Simulation summary

Crystal; System; Theory; Remark; Result; measured
wurtzite AlN with Ca on 16.7% of the cation sites and Si on 16.7% of the cation sites; (0001) film at -2% biaxial strain, one quasi-random Al32Ca8Si8N48 cell; PBEsol; not checked against measurements; "lattice constant a 3.124 Å; lattice constant c 5.152 Å"; -
perovskite compound SrTiO₃; (110) film at +0.5% biaxial strain, space group Cc, pseudocubic axes a ≤ b; LDA; "not checked against measurements; its symmetry isn't settled"; "lattice constant a 3.854 Å; lattice constant b 3.854 Å; lattice constant c 3.873 Å; volume per formula unit 57.53 Å³; mean bond angle at the anions that join octahedra 170.8 degrees; largest deviation of a cell angle from 90° 0.6 degrees"; -
B2 PdIn; -; PBEsol; -; lattice constant a 3.2473 Å; a = 3.249 Å (B2)
wurtzite AlN with 8.33% Mg and 8.33% Si on the cation sublattice; (0001) film, biaxial strain ε = +2%, one quasi-random cation arrangement in an Al₄₀Mg₄Si₄N₄₈ cell; PBEsol; not checked against measurements; "lattice constant a 3.181 Å; lattice constant c 4.926 Å"; -
ZB Al₀.₆₇Sc₀.₃₃N containing hafnium dopants on 6.25% of cation sites and compensating cation vacancies at a site fraction of 2.08%; zero stress, one Al₂₈Sc₁₆Hf₃N₄₈ special quasirandom structure (SQS); LDA; not checked against measurements; lattice constant a 4.538 Å; -
wurtzite-type AlN containing Hf at 6.25% of cation sites and charge-balancing cation vacancies at 2.08% of cation sites; zero stress, one Al₄₄Hf₃N₄₈ special quasirandom structure (SQS); HSE06; not checked against measurements; "lattice constant a 3.141 Å; lattice constant c 4.992 Å"; -
HfO₂ in the polar orthorhombic Pca2_1 structure with Si replacing 6.25% of the cations, the dopants filling adjacent (001) cation planes of the polar phase in turn; Hf₃₀Si₂O₆₄ supercell, zero stress; HSE06; not checked against measurements; "lattice constant a 5.284 Å; lattice constant b 5.018 Å; lattice constant c 5.048 Å"; -
perovskite compound LaAlO₃; epitaxial (110) film, 0% in-plane biaxial strain, R3̄c symmetry, axes apc ≤ bpc; r2SCAN+rVV10; "not checked against measurements; its symmetry isn't settled"; "lattice constant a 3.779 Å; lattice constant b 3.779 Å; lattice constant c 3.781 Å; volume per formula unit 54.00 Å³; mean bond angle at the anions that join octahedra 171.0 degrees; largest deviation of a cell angle from 90° 0.1 degrees"; -
polar orthorhombic Hf₀.₅Zr₀.₅O₂ whose cation sites are 6.25% Y and 3.12% Ge, with 1.56% of the O sites vacant to compensate; zero stress, one Zr₁₅Hf₁₄Y₂GeO₆₃ special quasirandom structure (SQS); PBEsol; not checked against measurements; "lattice constant a 5.243 Å; lattice constant b 5.051 Å; lattice constant c 5.080 Å"; -
layered hexagonal (held flat) Al0.67Sc0.33N with Mg on 2.08% of the cation sites and Hf on 2.08% of the cation sites; stress-free, one quasi-random Al30Sc16HfMgN48 cell; LDA; not checked against measurements; "lattice constant a 3.421 Å; lattice constant c 4.249 Å"; -
magnesium and zirconium co-doped GaN, hexagonal BN-like polymorph with planarity enforced, 16.7% and 16.7% of cation sites respectively; zero stress, one Ga₃₂Mg₈Zr₈N₄₈ special quasirandom structure (SQS); PBEsol; not checked against measurements; "lattice constant a 3.437 Å; lattice constant c 4.598 Å"; -
boron and yttrium co-doped zinc blende AlN, 16.7 at.% B and 16.7 at.% Y on the cation sublattice; zero stress, one Al₃₂B₈Y₈N₄₈ special quasirandom structure (SQS); r2SCAN; not checked against measurements; lattice constant a 4.428 Å; -
wurtzite-type AlN with La substituting 25% of the cations in c-axis-oriented columns; Al₃₆La₁₂N₄₈ supercell, zero stress; r2SCAN; not checked against measurements; "lattice constant a 3.315 Å; lattice constant c 5.283 Å"; -
Ce-doped ZrO₂ in the polar Pca2₁ phase, 12.5% of cation sites, with the dopants aggregated on neighbouring sites; Zr₂₈Ce₄O₆₄ supercell, zero stress; r2SCAN+rVV10; -; "lattice constant a 5.304 Å; lattice constant b 5.114 Å; lattice constant c 5.141 Å"; -
wurtzite AlN with 4.17% Ga and 4.17% Lu on the cation sublattice; zero stress, one Al₄₄Ga₂Lu₂N₄₈ special quasirandom structure (SQS); PBEsol; not checked against measurements; "lattice constant a 3.141 Å; lattice constant c 5.014 Å"; -
wurtzite AlN with Y on 25% of the cation sites, with the dopants filling adjacent basal planes in turn; stress-free, Al36Y12N48 cell; HSE06; not checked against measurements; "lattice constant a 3.251 Å; lattice constant c 5.287 Å"; -